DFT results

* Pd$_3$ZnSb$_8$ [R$\bar{3}$]: DFT (r2SCAN) (remark: metallic, and in good metals electrons carry most of the heat) K/μ 2.68, longitudinal wave speed c$_L$ 3.94 km/s, sound velocity v$_T$ (shear mode) 1.97 km/s, average sound speed v$_{avg}$ 2.21 km/s, Debye characteristic temperature 229 K, κ$_{min}$ 0.53 W m⁻¹ K⁻¹